Ga on Al's site near the interface of amorphous Al2O3 on amorphous In3GaZn2O8, 0.5 Å into the amorphous Al2O3 from interface 1, at a site bonded to 4 O | r2SCAN (remark: one site in one model; shallow levels aren't counted) | stable charge across the gap of amorphous In3GaZn2O8: 0.00 e